Computed values

- CrB-type zirconium monosilicide, -3% uniaxial deformation along [001]: LDA density of states within about 0.2 eV of the Fermi energy 0.269 states/eV per atom, average v$_{F}$ 4.981 10⁵ m/s